According to GGA-PBEsol, a (100) slab of Ge1 O4 Ti1 (space group I-4m2) (t_film = 3.7 Å) has an E_vac − E_CBM of 4.7 eV.
At the vdW-DF3-opt2 level, Ag3 Cu1 (space group P4/mmm) (remark: doubtful) shows a DOS near E_F (about ±0.4 eV) of 0.299 states/eV per atom.
At the PET-OMat-S (machine-learned potential) level, Au1 Cu5 La2 (space group Amm2) shows a formation energy from the elements of -0.2 eV/atom.
According to HISS, Fe7 Mn1 (space group I4/mmm) has a DOS near E_F (about ±0.2 eV) of 0.249 states/eV per atom, a spin polarisation near the Fermi level of -24.01 % and a maximum site-projected spin moment of 3.785 μ_B.